Formula & Space group & Case & Method & Remark & Apparent carrier concentration from the magnitude of the mean Hall coefficient at 295 K [×10²² cm⁻³] & μ$_{Hall}$/ℓ (T = 295 K, MFP ℓ in nm) [cm²/Vs] \\
\hline
SrSn4 & Cmcm & r2SCAN structure, axes a < c < b & LAK + Boltzmann transport with a constant mean free path & the same calculation in r2SCAN missed its lab check & 5.10 & 0.824 \\
HfCo$_2$Si$_2$ & I4/mmm, no. 139 & r2SCAN structure & r2SCAN + SOC + Boltzmann transport with a constant mean free path & the same calculation in r2SCAN missed its lab check & 23.7 & 0.204 \\
BaHg & Pm-3m & r2SCAN structure & PBEsol + Boltzmann transport with a constant mean free path & the same calculation in r2SCAN missed its lab check; the mean Hall coefficient's sign depends on the scattering that is assumed & 3.30 & 1.28 \\
ZrPtGa & P$\bar{6}$2c, no. 190 & r2SCAN structure & PBEsol + Boltzmann transport with a constant mean free path & the same calculation in r2SCAN missed its lab check; so anisotropic that a polycrystal's value can lie far from the mean & 0.949 & 1.80 \\